Simulation summary

Compound; Case; Theory; Remark; Adsorption energy E_ads before reaction (negative = exothermic) [eV]; ΔE_rxn from isolated reactants to product [eV]
a-SiO2 with F at an areal density of 4.1 × 10¹⁴ cm⁻²; "etch step (*O)2SiF2 + CF2(g) → (*O)SiF2-CF2-*O (CF2 inserting into the Si-O back bond; once the site has reacted with 1 HF), Si–F = 1.56/1.57 Å and Si–O = 1.60/1.60 Å for one Si of the site before scission of its 1.60 Å bond, 1.45 nm² supercell"; r2SCAN+rVV10; "not checked against measurements; one patch of a glass that a learned potential made; one site of one small amorphous model; the surface is metastable, as it has a lower form"; -0.28; -0.89